* diamond cubic Si (Fd-3m), Bi on Si's site next to a vacancy of Si, charge +1, spin 1, about Cs symmetry, nucleus: Si with 4 Si at 2.35 to 2.36 Å, 5.89 Å from the atom with the most spin, mean of 2 alike: DD-PBE0 on HSE06 geometries (remark: the ground state is unsure; the isotropic part lacks core polarization) isotropic ²⁹Si hyperfine coupling a -4.91 MHz, axial ²⁹Si hyperfine coupling b (A∥ = a + 2b) -0.89 MHz
* amorphous In-Zn-O with In:Zn = 5:1, O atom (bonded to 3 In; 3.89 Å from the defect) at interstitial H (charge -1; as a hydroxyl; nearest metals Zn at 2.4 Å, In at 2.6 Å, In at 2.9 Å, In at 3.0 Å and In at 3.0 Å): r2SCAN (remark: not checked against measurements; a learned potential made the glass; the structure isn't a minimum in HSE06; it may ionize in a larger cell; metals trap two of the electrons, and in HSE06 such forms are almost never as stable as charge +1; includes a lasting rearrangement of the glass; without the cell's charged background, about 0.2 eV higher per unit of positive charge; with the core hole its sign may differ) initial-state O 1s binding-energy shift (relative to its element's mean in the defect-free film) -0.43 eV, initial-state O 1s binding-energy shift (relative to the same atom without the defect) 0.10 eV